Sb2Te3 in Pnma by PBE+D3(BJ) -> CBM effective mass 0.09 mₑ
ordered ZrNCl0.75I0.125Br0.125, two-dimensional (2D) nanosheet by PBE -> CBM effective mass 0.32 mₑ
AsGa3In3P5 in Cm by PBE -> CBM effective mass 0.07 mₑ
ordered SnS0.5Se1.5 in P2_1/m, two-dimensional (2D) nanosheet, 3 layers by r2SCAN+D3(BJ) (remark: doubtful) -> CBM effective mass 0.40 mₑ